DFT results

compound & system & method & remark & result \\
\hline
sapphire (Al₂O₃) & C–La complex (C_Al–La_Al), charge 0, spin 1/2, about C1 symmetry, nucleus: O with 1 C at 1.34 Å and 2 Al at 1.90 to 2.05 Å, 1.34 Å from the atom with the most spin & DD-PBE0 on HSE06 geometries & - & isotropic ¹⁷O hyperfine coupling a -36.7 MHz; axial ¹⁷O hyperfine coupling b (A∥ = a + 2b) -13.5 MHz; quadrupole coupling eQVzz/h of ¹⁷O -8.15 MHz; net spin on the atom (in its Voronoi cell) 0.068 electrons \\
monoclinic HfO₂ & Sn–Sn complex (Sn_Hf–Sn_Hf), charge -1, spin 1/2, about C1 symmetry, nucleus: O with 2 Sn at 2.05 to 2.43 Å and 2 Hf at 2.16 to 2.22 Å, 2.43 Å from the atom with the most spin & HSE06 & this charge is never the stable one & isotropic ¹⁷O hyperfine coupling a -79.3 MHz; axial ¹⁷O hyperfine coupling b (A∥ = a + 2b) -5.25 MHz; quadrupole coupling eQVzz/h of ¹⁷O -3.59 MHz; field-gradient asymmetry η 0.24; net spin on the atom (in its Voronoi cell) 0.053 electrons; net s spin on the atom (in its PAW sphere) 0.009 electrons \\